First-principles data

Calculations on a Ga atom (bonded to 4 O; 3.64 Å from the defect) at an O vacancy (charge +2; the missing O was bonded to 2 In and 1 Ga; nearest metals In at 2.2 Å, Ga at 2.3 Å, In at 2.4 Å, In at 3.3 Å and Ga at 3.6 Å) in a-InGaZnO4 (low density, 5.53 g/cc) with r2SCAN (remark: such values missed their lab check; a learned potential made the glass) yield a quadrupole coupling C_Q of ⁷¹Ga of 17.5 MHz and a field-gradient asymmetry η of 0.59.